formula & functional & remark & result \\
\hline
glassy Ti53Si32Cu15 & r²SCAN & a learned potential made the glass; this method failed its lab check & overall thermal conductivity λ at 300 K 4.20 W/m·K; electronic contribution to the thermal conductivity at 300 K 3.47 W/m·K; κ_lat at T = 300 K 0.73 W/m·K \\
63SnO2–23.3Ga2O3–13.7In2O3 glass (mol%) & r2SCAN+rVV10 & a learned potential made the glass; this method failed its lab check; its conductivities tend to be low & harmonic (Allen-Feldman) thermal conductivity at 600 K 0.938 W/m·K \\
amorphous In37Ga35Sn28 oxide & r2SCAN with HSE06's shift & a learned potential made the glass & refractive index at a wavelength of 633 nm 2.046 \\
amorphous Zn80Hf20 oxide & r2SCAN+rVV10 & a learned potential made the glass; this method failed its lab check; its conductivities tend to be low & harmonic (Allen-Feldman) thermal conductivity at 100 K 0.432 W/m·K; harmonic (Allen-Feldman) thermal conductivity at 150 K 0.561 W/m·K; harmonic (Allen-Feldman) thermal conductivity at 200 K 0.650 W/m·K; harmonic (Allen-Feldman) thermal conductivity at 250 K 0.712 W/m·K; harmonic (Allen-Feldman) thermal conductivity at 400 K 0.805 W/m·K; harmonic (Allen-Feldman) thermal conductivity at 500 K 0.832 W/m·K \\